When Cu2HgGeS2Te2 (Fmm2, orthorhombic) (with the lattice vectors of Cu2HgSnS2Te2) is calculated with LDA, the electronic density of states near the Fermi level (within about 0.2 eV) is 0.153 states/eV per atom. We ran r²SCAN on KHS (P21/m, monoclinic) and found that its average volume per atom is 23.1 Å³ per atom. We ran r²SCAN on ScNbSn (P4/nmm, tetragonal) and found that its E_form is -0.50 eV atom⁻¹. We ran PBEsol+U on Y2B (R-3m, rhombohedral) and found that its average volume per atom is 24.1 Å³ per atom.